Calculated properties

At the PBEsol+DMFT level, Al₃Co₂Rh₃ (#123) shows a largest local d moment surviving at long times in the paramagnet of 0.942 μ_B, a largest unscreened (instantaneous) d-shell local moment of 1.611 μ_B and an effective mass enhancement of 2.522.
According to PBEsol+DMFT, Hf3Cr2C2N3 (R3m) (on the lattice of Ti3Cr2C2N3) has a largest local d moment surviving at long times in the paramagnet of 1.396 μ_B, a largest unscreened (instantaneous) d-shell local moment of 2.221 μ_B and an effective mass enhancement of 2.826.
According to PBEsol+DMFT, NbCu3 (Fm-3m) has a largest local d moment surviving at long times in the paramagnet of 0.101 μ_B, a largest unscreened (instantaneous) d-shell local moment of 1.796 μ_B and an effective mass enhancement of 1.089.
At the PBEsol+DMFT level, Fe₃Pt (#123) shows a largest local d moment surviving at long times in the paramagnet of 2.269 μ_B and a largest unscreened (instantaneous) d-shell local moment of 2.613 μ_B.
At the PBEsol+DMFT level, Al₅Cu₃Ru (#119) shows a largest local d moment surviving at long times in the paramagnet of 0.260 μ_B, a largest unscreened (instantaneous) d-shell local moment of 1.525 μ_B and an effective mass enhancement of 1.147.
According to PBEsol+DMFT, VAu (P4/mmm) has a largest local d moment surviving at long times in the paramagnet of 1.641 μ_B, a largest unscreened (instantaneous) d-shell local moment of 2.492 μ_B and an effective mass enhancement of 2.822.
According to PBEsol+DMFT, NOV₆ (#148) has a largest local d moment surviving at long times in the paramagnet of 0.233 μ_B, a largest unscreened (instantaneous) d-shell local moment of 1.883 μ_B and an effective mass enhancement of 1.368.
According to PBEsol+DMFT, NbSe₄Sn₂Te₂ (#156) has a largest local d moment surviving at long times in the paramagnet of 0.210 μ_B, a largest unscreened (instantaneous) d-shell local moment of 1.774 μ_B and an effective mass enhancement of 1.108.
At the PBEsol+DMFT level, FePtRhV (#47) (P = 3 GPa) shows a largest local d moment surviving at long times in the paramagnet of 1.159 μ_B, a largest unscreened (instantaneous) d-shell local moment of 2.139 μ_B and an effective mass enhancement of 2.026.
At the PBEsol+DMFT level, Ru₂S₆Sr (#162) shows a largest local d moment surviving at long times in the paramagnet of 0.000 μ_B and a largest unscreened (instantaneous) d-shell local moment of 1.330 μ_B.
At the PBEsol+DMFT level, Fe₄ReV (#216) ((001) in-plane biaxial strain of -1%) shows a largest local d moment surviving at long times in the paramagnet of 0.615 μ_B, a largest unscreened (instantaneous) d-shell local moment of 1.893 μ_B and an effective mass enhancement of 1.711.
At the PBEsol+DMFT level, CoMnNi₄ (#47) shows a largest local d moment surviving at long times in the paramagnet of 2.976 μ_B and a largest unscreened (instantaneous) d-shell local moment of 3.285 μ_B.